First-principles data

Formula	Symmetry	Case	Theory	Remark	top zone-centre optical mode [cm⁻¹]
Au2 Hf1 Ti1	P4mm, tetragonal	at 7.5 GPa	DFT-PBEsol	without LO-TO splitting	272
Al3 Bi4 Ga1 O12	P-1, triclinic	on the lattice of Y4Al3GaO12	DFT-r2SCAN	without LO-TO splitting	777
N3 Nb1 V1 Zr1	P3m1, trigonal	on the lattice of ZrTiNbN3	DFT-r2SCAN	without LO-TO splitting	523
W3Ni2	C2/m	-	DFT-PBEsol	without LO-TO splitting	272
As1 Ir1 La1	I41md, tetragonal	+1% biaxial strain in the (100) plane	DFT-PBEsol	without LO-TO splitting	246
Al1 La1	Pm-3m, cubic	on the lattice of YAl	GAM	without LO-TO splitting	307
In1 N2 Sc1	Cm, monoclinic	-	HISS	without LO-TO splitting	646
zinc indium selenide (ZnIn2Se4)	P-42m, tetragonal	+2% biaxial strain in the (001) plane	PET-OMat-S (machine-learned potential)	without LO-TO splitting	195